DFT results

[scalar-relativistic MP2] pair of neutral Na and V atoms in vacuum, most stable electronic state found, E = 0 for the dissociated atoms (remark: not checked against measurements): interaction potential at an internuclear distance of 0.15 Å = 8954.9 eV, interaction potential at an internuclear distance of 0.2 Å = 5116.2 eV, interaction potential at an internuclear distance of 0.25 Å = 3199.0 eV, interaction potential at an internuclear distance of 0.3 Å = 2158.0 eV, interaction potential at an internuclear distance of 0.35 Å = 1533.0 eV, interaction potential at an internuclear distance of 0.4 Å = 1079.2 eV
[harmonic transition-state theory on optB88-vdW//rev-vdW-DF2] reaction cyclo[CCHCCHCH]* → CHCCHCHC* on N-terminated ε-TaN(10-11) (remark: the same calculation in rev-vdW-DF2 missed its lab check on barriers): log10 of the forward rate constant in s⁻¹ at 200 °C = 2.4, log10 of the forward rate constant in s⁻¹ at 300 °C = 4.4, log10 of the forward rate constant in s⁻¹ at 400 °C = 5.8, base-10 logarithm of the reverse reaction rate constant in s⁻¹ at 300 °C = 0.7
[HSE06-D3(BJ)//r2SCAN+rVV10] InF3(01-12), reaction InI* + 2 F* → In vacancy + InF2I(g) at a top In atom (originally bonded to 6 F), periodic surface cell, 1.17 nm² in area (remark: not checked against measurements): energy to desorb the etch product = 4.52 eV
[DFT (r2SCAN)] tantalum carbide (TaC) (Fm-3m, cubic), H in an interstitial position, energetically preferred site, H with 1 neighboring C: QTAIM atomic charge q(H) = -0.22 e, volume of the H atom's Bader basin = 2.6 Å^3
[binary-encounter-Bethe (BEB) theory on Hartree-Fock orbitals with an ωB97M-V threshold] gaseous c-C3F6O, name: hexafluoropropylene oxide (remark: not checked against measurements): energy of the electron-impact ionisation cross-section maximum = 125 eV
[RPBE ΔSCF on r2SCAN+rVV10 geometries] (2×2)-O_hcp/Ru(0001) at θ_O = 0.25, C atom (in CO; bonded to O, and to Ru of the surface) of reacted Cr(CO)6 (split into C5CrO5 (on Ru) and CO (on Ru)), at a coverage of 0.99/nm² (remark: not checked against measurements; other products may be lower): C 1s BE shift (adsorbate-free surface WF added, ref. C bound to O and Cr in Cr(CO)6 gas) = -2.74 eV
[transition-state theory on r2SCAN+rVV10] Si(100)-(2×1) with Cl-Si-Si-Cl surface dimers (one Cl per dimer atom), reaction MoO2Cl2 → MoO2Cl2(Cl)* (in which the surface's Si-Cl bond parts, with what it took from the surface in brackets), 10 Pa gas pressure, 1.18 nm² cell (remark: this method missed its lab check on sticking probabilities; the product can fall back, so it assumes a further step that takes 1 s): log10 of the net turnover frequency in s⁻¹ at 150 °C, neglecting competing reactions = -8.9, log10 of the net turnover frequency in s⁻¹ at 250 °C, neglecting competing reactions = -9.9, log10 of the net turnover frequency in s⁻¹ at 350 °C, neglecting competing reactions = -10.5, log10 of the net turnover frequency in s⁻¹ at 450 °C, neglecting competing reactions = -11.0
[ωB97M(2)//PBE0-D3(BJ)] gas-phase reaction SiCl3(OiPr) → SiCl3(OH) + propene (remark: not checked against measurements): enthalpy of activation at 298 K (one step) = 224.1 kJ/mol
[r2SCAN on HSE06 geometries] alpha-quartz SiO2 (P3221), Tc on Si's site, charge +2, spin 1/2, about C2 symmetry, nucleus: Si with 4 O at 1.58 to 1.73 Å, 3.26 Å from the atom with the most spin, mean of 2 alike (remark: the isotropic part lacks core polarization): isotropic HFCC of ²⁹Si = -11.2 MHz, silicon-29 dipolar hyperfine coupling constant (A∥ − A_iso)/2 = -1.48 MHz
[optB88-vdW//rev-vdW-DF2] surface-bound CO on the mixed Co/Si-terminated (110) plane of CoSi2, slab area 1.21 × 10⁻¹⁴ cm² per cell (remark: not checked against measurements): E_ads per adsorbate at 9.9 nm⁻² (average, negative = bound) = -1.31 eV, E_ads per adsorbate at 10.7 nm⁻² (average, negative = bound) = -1.17 eV
[RPBE//r2SCAN+rVV10] clean Si0.75Ge0.25(001)-(2×1) with ain-plane = a_Si (ε = −1.0%), reaction P (adatom) + Si (top layer) → P (top layer) + Si (adatom) (an adatom's exchange into the top layer), slab model with a 2.36 nm² lateral cell (remark: not checked against measurements; one random arrangement of the alloy): barrier height = 1.00 eV, activation energy for the back reaction = 0.89 eV, maximum uphill energy along the reaction pathway, from any state to any later one = 1.06 eV
[DFT (r2SCAN)] Si dangling bond back-bonded to three O atoms near the interface of SiO2 on the polar (0001) and (000-1) faces of 4H-SiC, 4.6 Å into the amorphous SiO2 from interface 1, the Si face, (0001), of 4H-SiC against SiO2, total charge 0, reaction: Si• + HF → Si-F + H (remark: one path at one site in one model; the released atom ends up bonded, not free; an end point may not be fully relaxed; the reactants have a lower arrangement; not checked against measurements): EIS − E(DB⁰) − E(HF, gas) = -0.22 eV
[rev-vdW-DF2] the reaction CHCHO* + O* → CHCO* + OH* on Mo(111): C–H distance in the transition state, breaking bond = 1.46 Å, H–O distance in the transition state, forming bond = 1.35 Å, rigid-slab imaginary frequency at the first-order saddle point, given as a positive number = 1527 cm-1, net Bader charge of the adsorbate at the transition state = -2.42 e, zero-point energy correction to the forward activation energy = -0.20 eV
[LAK on r2SCAN geometries] low-density a-InGaZnO4 model with ρ = 5.24 g·cm⁻³, Zn atom (bonded to 4 O; 2.45 Å from the defect) at interstitial H (charge -1; as H on metal; nearest metals In at 1.8 Å, Zn at 2.0 Å, Zn at 2.4 Å, Zn at 2.5 Å and In at 3.2 Å) (remark: such values missed their lab check; a learned potential made the glass; usually not the lowest form at this charge): C_Q (e²qQ/h) of ⁶⁷Zn = 22.3 MHz
[RPBE] vanadium trialuminide (Al3V) (I4/mmm, tetragonal), tetragonal D0_22-ordered, space group I4/mmm (No. 139) (remark: not checked against measurements): Schottky formation energy per f.u. (isolated vacancies) = 6.07 eV, energy to form two complementary antisites, unbound and far apart = 3.02 eV, E_f(V_Al + Al_i) at infinite separation = 6.33 eV, EFP(V) for a non-interacting vacancy and interstitial = 5.93 eV
[scalar-relativistic r2SCAN] pair of neutral Mg and Ge atoms in vacuum, screened-to-unscreened ratio of the internuclear potential, for the lowest state found (remark: not checked against measurements): φ(r = 0.5 Å) = 0.0694, φ(r = 0.6 Å) = 0.0491, φ(r = 0.7 Å) = 0.0342, φ(r = 0.8 Å) = 0.0232, φ(r = 0.9 Å) = 0.0160, φ(r = 1 Å) = 0.0113
[PBE0-D3(BJ)/SMD//B3LYP-D4] the aqueous cleavage of the Ge-O bond of Ge(OH)3-OSiH3 (a cluster model of SiGe's oxide) by OH⁻, 3 further explicit waters, etchant at 1 mol/L, associative path (remark: this method missed its lab check): ΔG‡(25 °C, largest rise from reactants or any earlier minimum) = 30.3 kJ/mol, log10 of the Eyring rate constant per bond (s⁻¹) at 25 °C and 1 M etchant = 7.5
[DFT (LDA)] vacancy-compensated Y-doped Pca2₁ Hf0.5Zr0.5O2, Y on 6.25% of cation sites and vacancies on 1.56% of O sites, εxx = εyy = +2% referred to the polar phase's (001) plane, this phase's own lowest-energy orientation, one SQS realization, Hf15Zr15Y2O63 (remark: not checked against measurements): min(apc, bpc, cpc) = 4.947 Å, intermediate pseudocubic lattice parameter = 5.112 Å, longest pseudocubic lattice parameter = 5.311 Å
[transition-state theory on HSE06-D3(BJ)//r2SCAN+rVV10 with a CCSD(T) cluster correction] β-Si3N4(0001) with 6.0 NH2 and 6.0 NH per nm², etch step (*N)2(*NH)Si(OH) + HF(g) → (*N)2(*NH)SiF + H2O(g) (HF replacing OH), 1.50 nm² cell (remark: r2SCAN+rVV10 missed its lab check on barriers): log10 of the reaction rate per free site in s⁻¹ from the gas phase at 1 Torr and 250 °C = -9.3, log10 of the reaction rate per free site in s⁻¹ from the gas phase at 1 Torr and 600 °C = -4.6, log10 of the rate constant in s⁻¹ for passage from the adsorbed state through the TS at 25 °C = -18.1, log10 of the rate constant in s⁻¹ for passage from the adsorbed state through the TS at 250 °C = -5.2, log10 of the rate constant in s⁻¹ for passage from the adsorbed state through the TS at 600 °C = 1.7
[PBE0-D3(BJ)//ωB97X-D3(BJ)] process Ni(O)H(g) + e⁻ → NiO(g) + H⁺(g) + 2e⁻ (remark: not checked against measurements; a ground state's spin is unsure): thermochemical reaction threshold ΔE(0 K) = 15.73 eV
[ωB97M(2)//PBE0-D3(BJ)] gas-phase reaction SiMe(OMe)3 → SiHMe(OMe)2 + HCHO (remark: not checked against measurements): enthalpy change of the reaction at 298 K = 202.1 kJ/mol
[ωB97M-V/SMD//B3LYP-D4] aqueous cleavage of the In-O bond of In(OH)2(H2O)-OGa(OH)2(H2O) (a cluster model of an oxide of In, Ga, Zn or Sn, such as IGZO or ITO) by H3PO4, plus 3 explicit H2O, etchant conc. 1 M, route beginning with attachment of the incoming group to the metal (remark: this method missed its lab check; includes the metal's uptake of water; the metal may hold too few waters; forms with a further bridge, which can be much lower, were left out): electronic energy ΔE of the prereaction complex referenced to the free reactants = -169.3 kJ/mol, electronic energy ΔE of the first TS (formation of the indium-oxygen bond) with the isolated reactants as zero = -138.2 kJ/mol, electronic energy of the first intermediate (bond intact, new non-water ligand on the metal) relative to the separated reactants = -152.3 kJ/mol, electronic energy of TS2 (2 H transfers) relative to the separated reactants = -140.1 kJ/mol, second-intermediate electronic energy (bond not yet cleaved, incoming non-water group coordinated to the metal, zero at infinitely separated reactants) = -183.5 kJ/mol, relative electronic energy of TS3 (In-O scission, separated reactants set to zero) = -123.2 kJ/mol
[HSE06 on r2SCAN geometries] a-InGaZnO (In:Ga:Zn = 1:3:6), In atom (neighbours O at 2.06, 2.08, 2.14, 2.23, 2.30 and 2.32 Å; nearest metal Zn at 3.01 Å; 4.32 Å from the defect) at an O vacancy holding two H (charge +1; as two H on metals; the missing O was bonded to 4 Zn; nearest metals Zn at 1.8 Å, Zn at 2.1 Å, Zn at 2.5 Å, Zn at 2.8 Å and Ga at 3.4 Å) (remark: a learned potential made the glass; the structure isn't a minimum in HSE06; this form is never the stable one in HSE06): l = 0 component of the spin population in the atom's PAW augmentation sphere = -0.004 electrons, p contribution to the atom's net spin in its projector augmented-wave (PAW) sphere = -0.001 electrons, d-orbital spin population in the atom's PAW sphere = 0.003 electrons
[rev-vdW-DF2] monolayer WSe2 with an adsorbed Sn_2 cluster, lowest-energy structure found, unreacted with the surface (remark: the same calculation in r2SCAN+rVV10 missed its lab check): binding energy per atom relative to isolated adatoms (positive = bound) = 0.90 eV, E_detach (one atom to an isolated adatom) = 1.80 eV